1. La4Si4O13 (space group P2_1): r2SCAN ΔEf -3.40 eV atom⁻¹